Simulation summary

Crystal & Space group & Theory & Product of resistivity and electron mean free path along the least favourable axis [×10⁻¹⁶ Ω m²] \\
\hline
CaLaC₄ & C2/m & r2SCAN & 36.3 \\